Ca3MgI8 (R-3m) was studied in r2SCAN+rVV10, where its formation energy from the elements equals -1.7 eV per atom. A statistically disordered mixed crystal of Sb<sub>0.125</sub>Y<sub>1.875</sub>O<sub>3</sub> (Ia-3) was studied in r²SCAN, where its formation energy from the elements equals -3.7 eV per atom. Within r²SCAN, B-V2O5 (C2/c) is found to have a formation energy from the elements of -2.4 eV per atom. As measured, V2O5 (Pmmn) has a formation enthalpy of -373 kcal/mol (298 K). Within r²SCAN, a statistically disordered mixed crystal of Sr<sub>0.5</sub>Ca<sub>3.5</sub>IrO<sub>6</sub> (R-3c) is found to have a formation energy from the elements of -2.6 eV per atom. Within r²SCAN, orthorhombic FeCaO<sub>3</sub> is found to have a formation energy from the elements of -2.3 eV per atom. A random alloy of Hf0.95Ti0.05O2 (P21/c) was studied in r²SCAN, where its formation energy from the elements equals -3.8 eV per atom. Within r2SCAN+U, triclinic CaFe<sub>2</sub>P<sub>4</sub>O<sub>14</sub> (P-1) is found to have a formation energy from the elements of -2.5 eV per atom. Within r2SCAN+rVV10, a statistically disordered mixed crystal of MoTe<sub>0.727</sub>S<sub>1.273</sub> (R3m) is found to have a formation energy from the elements of -0.7 eV per atom.